Compound & Space group & Case & Functional & Remark & Result \\
\hline
lithium niobate-type MgTiO$_{3}$ & - & Er-for-Mg substitution, substituted fraction x = 1/8 & DFT-PBEsol & - & net spin moment of the cell 2 μB; largest spin moment on one atom 2.505 μB \\
NaCuZr$_{2}$F$_{11}$ & P$\bar{1}$ & neutral vacant F site (site 5 of 6), 30 atoms/cell & r²SCAN+rVV10 & doubtful & net spin moment of the cell 0.003 μB; largest spin moment on one atom 0.449 μB \\
FrRb$_{2}$Ag$_{3}$As$_{2}$ & R$\bar{3}$m & Si-for-As substitution, substituted fraction x = 1/8 & RS-DDH & - & net spin moment of the cell 1 μB; largest spin moment on one atom 0.161 μB \\
Y$_{6}$IrO$_{12}$ & R$\bar{3}$ & neutral vacant O site (next to 4 Y), 38 atoms/cell & r²SCAN+rVV10 & - & net spin moment of the cell 4 μB; largest spin moment on one atom 1.034 μB \\
Sr$_{3}$Ti$_{2}$SnO$_{9}$ & P$\bar{3}$m1 & neutral vacant Sr site (site 2 of 2), 30 atoms/cell & revTPSS & doubtful: the moment doesn't fit the electron count, so bands are partly filled on this k-mesh & net spin moment of the cell 1.899 μB; largest spin moment on one atom 0.177 μB \\
cubic BaZrO3 & Pm-3m & Bi substituting for Ba, 1 in 8 & DFT (LDA) & doubtful & net spin moment of the cell 0.001 μB; largest spin moment on one atom 0.000 μB \\
Sr$_{4}$NiO$_{6}$ & R$\bar{3}$c & Se-for-O substitution, 8.33% Se-doped & LDA+U & doubtful: the moment doesn't fit the electron count, so bands are partly filled on this k-mesh & net spin moment of the cell 0.667 μB; largest spin moment on one atom 0.556 μB \\
Zn3Ta2O8 & C2/c & Sc substituting for Zn (site 2 of 2), 1 in 6 & DFT-PBEsol & - & net spin moment of the cell 0.959 μB \\
Ca$_{2}$SnO$_{4}$ & Pbam & Mn-for-Sn substitution, substituted fraction x = 1/8 & DFT-r2SCAN & - & net spin moment of the cell 3 μB; largest spin moment on one atom 2.735 μB \\
H$_{4}$CoO$_{2}$Br$_{2}$ & C2/m & neutral Kr interstitial, 27 atoms/cell & DFT-PBEsol & - & net spin moment of the cell 9 μB; largest spin moment on one atom 2.433 μB \\
RbLiCrO$_{4}$ & P6$_{3}$ & Hg-for-Li substitution, substituted fraction x = 1/6 & LDA+U & - & net spin moment of the cell 1.001 μB; largest spin moment on one atom 0.278 μB \\
thortveitite-type Sc$_{2}$Ge$_{2}$O$_{7}$ & - & Li-for-Ge substitution, 25% Li-doped & AK13 & - & net spin moment of the cell 3 μB; largest spin moment on one atom 0.682 μB \\
orthorhombic LaTaO$_{4}$ & - & Pd-for-Ta substitution, 12.5% Pd-doped & WC & - & net spin moment of the cell 1 μB \\
CaCoOS & Cmc2$_{1}$ & neutral H interstitial, 32 atoms/cell & r²SCAN+rVV10 & - & net spin moment of the cell 1 μB; largest spin moment on one atom 2.267 μB \\
Mg2In3GaO8 & R-3m & Pb substituting for In, 1 in 12 & rVV10 & doubtful: the moment doesn't fit the electron count, so bands are partly filled on this k-mesh & net spin moment of the cell 0.511 μB; largest spin moment on one atom 0.104 μB \\
CuZnP2O7 & C2 & F substituting for O (site 1 of 4), 1 in 28 & DFT-PBEsol & - & net spin moment of the cell 3 μB \\